Calculated properties

## Rh (Fm-3m), in compression along [110], other stresses relaxed
r2SCAN results
separation r(Rh–Rh) of the neighboring atoms pulled apart most under compression to 0% strain: 2.687 angstrom
separation r(Rh–Rh) of the neighboring atoms pulled apart most under compression to 0.8% strain: 2.687 angstrom
separation r(Rh–Rh) of the neighboring atoms pulled apart most under compression to 2% strain: 2.686 angstrom
separation r(Rh–Rh) of the neighboring atoms pulled apart most under compression to 4% strain: 2.685 angstrom
separation r(Rh–Rh) of the neighboring atoms pulled apart most under compression to 6% strain: 2.686 angstrom
separation r(Rh–Rh) of the neighboring atoms pulled apart most under compression to 8% strain: 2.690 angstrom